First-principles data

According to HSE06 hybrid DFT, Ag2CuCoO4 in P2/m has a calculated direct band gap of 1.87 eV. At the r2SCAN meta-GGA level, Ir2NiGa in P4/mmm shows an Ir 5d electron count per atom (filled states) of 8.1, a barycentre of the filled part of the Ir 5d band referenced to the Fermi energy of -3.40 eV, a Ni 3d electron count per atom (filled states) of 8.7, a barycentre of the filled part of the Ni 3d band referenced to the Fermi energy of -2.42 eV, a Ga 4s electron count per atom (filled states) of 1.1 and a barycentre of the filled part of the Ga 4s band referenced to the Fermi energy of -8.40 eV. According to r2SCAN meta-GGA, RhPtAl2 in P4/mmm has an ε2^inter(3 eV) of 9.3 and an ε2^inter(5 eV) of 6.0. According to r2SCAN meta-GGA, Na3Cr3VSe8 in R-3m has a Cr quadrupolar coupling magnitude of 1.05 MHz, a highest Cr NQR frequency of 0.545 MHz, an electric field gradient Vzz at V of 5.05 ×10²¹ V/m², a (Vxx − Vyy)/Vzz at the V site of 0.00, a V quadrupolar coupling magnitude of 6.35 MHz and a highest V NQR frequency of 1.36 MHz. At the r2SCAN meta-GGA level, Ca5MnPb3 in P63/mcm shows a maximum spin moment within an atomic sphere of 4.74 μB, an average spin splitting within 1 eV below the valence band maximum of 0.079 eV, an average spin splitting within 1 eV above the conduction band minimum of 0.085 eV, a maximal spin polarization P of the charge current of 0.0 % and an E(best non-AM order) − E(best AM order) of 2.9 meV per magnetic atom. At the r2SCAN meta-GGA level, RbPbIO6 in P6322 shows a mh* (ab plane) of 7.7 m0 and a c-axis hole effective mass of 8.8 m0. At the r²SCAN+rVV10 level, KTcH2Br8 in P-1 shows a maximum spin moment within an atomic sphere of 2.03 μB. At the r²SCAN+rVV10 level, Ag2Pd3Te8 in C2/m shows an electric field gradient Vzz at Ag of 4.15 ×10²¹ V/m² and a (Vxx − Vyy)/Vzz at the Ag site of 0.10. According to r²SCAN+U, NiTeO4 in P21/c has a hole mass along the b-axis of 3.5 m0, a hole eff. mass (9° from c) of 7.8 m0 and a valence-band hole effective mass at an angle of 9° to the reciprocal axis a* of 28 m0. At the r2SCAN meta-GGA level, Lu3Mn3Ga2Si in P-62m shows a Lu 5d projected DOS at the Fermi level (states/eV per Lu atom) of 0.47, a Lu 4f projected DOS at the Fermi level (states/eV per Lu atom) of 0.002, a Mn 3d projected DOS at the Fermi level (states/eV per Mn atom) of 0.45, a Ga 4s projected DOS at the Fermi level (states/eV per Ga atom) of 0.010, a Ga 4p projected DOS at the Fermi level (states/eV per Ga atom) of 0.25 and a Si 3p projected DOS at the Fermi level (states/eV per Si atom) of 0.17. According to r²SCAN+U+rVV10, (NH4)2TiF5 in Pnma has a density-of-states mass of conduction electrons of 15 m0, an effective DOS Nc (T = 300 K) of 1.5e+21 cm^-3, a ΔE to next CB (same spin) of 0.00 eV, a separation between the spin-up and spin-down conduction band minima of 0.65 eV, a hole effective mass mh* of 13 m0 and a valence-band density-of-states effective mass of 11 m0. At the r²SCAN+U level, SrVO3 in P-1 shows an elastic constant C44 of 28.0 GPa, an elastic constant C55 of 34.1 GPa, an elastic constant C66 of 43.9 GPa, an elastic constant C14 of -1.4 GPa, an elastic constant C15 of -8.7 GPa and an elastic constant C16 of 13.7 GPa. According to r²SCAN+rVV10, C2H12CuN8O8 in C2/c has a ΔEf of -0.33 eV per atom. At the r2SCAN meta-GGA level, KAg3Mn(CN)6 in P312 shows a CBM effective mass of 0.67 m0. At the r2SCAN meta-GGA level, YZr4Zn5 in P4/mmm shows a shear modulus of 48.7 GPa, a modulus of elasticity in tension of 126 GPa, a Poisson's ratio of 0.29, a D_calc of 6.79 g/cm^3, a bulk modulus B of 102 GPa and a universal anisotropy index A^U of 1.1. At the r2SCAN meta-GGA level, Ce3Pb2Sn5 in Cmmm shows a first-neighbor distance r(Sn–Sn) of 3.01 Å, a first-neighbor distance r(Ce–Sn) of 3.29 Å and a first-neighbor distance r(Pb–Sn) of 3.29 Å. At the r²SCAN+U level, Mg2MnNb2O8 in C2/c shows a shear modulus of 63.7 GPa, a modulus of elasticity in tension of 166 GPa, a Poisson's ratio of 0.31, a D_calc of 4.68 g/cm^3, a bulk modulus B of 141 GPa and a universal anisotropy index A^U of 0.22. At the r2SCAN meta-GGA level, ScAmO3 in Pnma shows a magnitude of the Am spin magnetic moment with spin-orbit coupling of 5.21 μB and a net μ_spin (SOC) of 5.83 μB per formula unit. According to r2SCAN meta-GGA, Ca2Ir2InGa3 in Cm has a R(450 nm) of 48 %, a R(550 nm) of 52 %, a R(633 nm) of 58 % and a R(650 nm) of 59 %. At the r²SCAN+rVV10 shifted to the HSE06 gap level, KOsH2Br8 in P-1 shows a refractive index extrapolated to infinite wavelength of 2.22, an ion-clamped dielectric constant of 4.94, a refractive index at a wavelength of 589 nm of 2.29, a double refraction at long wavelengths of 0.146, a Δn(589 nm) of 0.204 and a direct-transition absorption onset at α = 1 × 10⁴ cm⁻¹ of 1.65 eV. According to r²SCAN+rVV10, Ba4Ga2Te2S5 in P4/mbm has a barycentre of the filled part of the Te 5s band referenced to the valence band edge Ev of -10.17 eV, a Te 5p electron count per atom (filled states) of 4.6, a barycentre of the filled part of the Te 5p band referenced to the valence band edge Ev of -1.66 eV, a S 3p electron count per atom (filled states) of 5.2 and a barycentre of the filled part of the S 3p band referenced to the valence band edge Ev of -1.74 eV. At the r2SCAN meta-GGA level, Zr2ZnP in Amm2 shows a (ρλ)_max (worst transport axis) of 21.9 ×10⁻¹⁶ Ω m². According to r²SCAN+rVV10, LiTlPm2S4 in Cmcm has a first-neighbor distance r(Li–S) of 2.36 Å, a first-neighbor distance r(Pm–S) of 2.79 Å and a first-neighbor distance r(Tl–S) of 3.16 Å. According to r²SCAN+rVV10, Cs2AsTe3 in P21/c has a mean net atomic charge of Cs from Bader analysis of 0.77 e, a mean net atomic charge of As from Bader analysis of -0.05 e and a mean net atomic charge of Te from Bader analysis of -0.50 e. According to r²SCAN shifted to the HSE06 gap, K3Zn2HF6 in I4/mmm has a refractive index extrapolated to infinite wavelength of 1.50, an ion-clamped dielectric constant of 2.26, a refractive index at a wavelength of 589 nm of 1.52, a double refraction at long wavelengths of 0.040, a Δn(589 nm) of 0.045 and an Abbe number of 63. At the r²SCAN+U level, LuNpO3 in Pnma shows a ΔEf of -3.66 eV per atom. At the r2SCAN meta-GGA level, TiMoB4 in Immm shows an unscreened free-carrier plasma energy ħω_p of 6.34 eV, an unscreened plasma energy (minimum over polarisation directions) of 5.62 eV, a lowest-energy plasmon of 23.69 eV, a plasmonic quality factor −ε1/ε2 at 633 nm of 0.72, an absorptance averaged over the solar spectrum in the opaque limit of 31 % and a visible transmittance T_vis at a film thickness of 10 nm of 25 %. According to r2SCAN meta-GGA, FeSnOS in P4/nmm has a maximum spin moment within an atomic sphere of 3.39 μB. According to r²SCAN+rVV10 shifted to the HSE06 gap, K3UPu2S6 in C2/m has a refractive index extrapolated to infinite wavelength of 2.96, an ion-clamped dielectric constant of 8.77, a refractive index at a wavelength of 589 nm of 2.21, a double refraction at long wavelengths of 1.073, a Δn(589 nm) of 0.136 and a direct-transition absorption onset at α = 1 × 10⁴ cm⁻¹ of 0.78 eV. At the r²SCAN+U level, MnAuF6 in C2/c shows a cell volume per atom of 13.5 Å^3/atom. At the HSE06 hybrid DFT level, C8H11ClCuN2O3S in P-1 shows a largest unsigned sphere-projected magnetic moment among copper sites of 0.71 μB. According to r2SCAN meta-GGA, Gd2Cr2C3 in C2/m has a Gd 5d projected DOS at the Fermi level (states/eV per Gd atom) of 0.50, a Gd 4f projected DOS at the Fermi level (states/eV per Gd atom) of 0.034, a Cr 3d projected DOS at the Fermi level (states/eV per Cr atom) of 1.11 and a C 2p projected DOS at the Fermi level (states/eV per C atom) of 0.10.